Computed values

[r²SCAN with semicore states] amorphous InGaZnO4 of low density (5.53 g/cm³), O atom (bonded to 1 In, 2 Ga and 1 Zn at 1.85 to 2.60 Å), defect-free, quenched sample 3 (remark: such values missed their lab check; a learned potential made the glass): C_Q(¹⁷O) = -3.29 MHz